Calculated properties

We ran LDA on Li$_{3}$AgBr$_{4}$ (I$\bar{4}$2m) and found that its volume per atom is 24.1 Å³ per atom.
When ordered Al$_{0.5}$Ga$_{0.5}$N (R3m) (-1.6% (0001) biaxial strain) is calculated with LDA, the volume per atom is 10.4 Å³ per atom.
We ran r2SCAN on AgSbSe (Pnma) and found that its volume per atom is 29.5 Å³ per atom.
When Zr$_{2}$NiAs$_{4}$ (P$\bar{4}$m2) is calculated with PBEsol+DMFT, the largest paramagnetic-state d-shell local moment at long times is 0.004 μ_B, the max. instantaneous d moment is 0.968 μ_B and the mass enhancement factor is 1.043.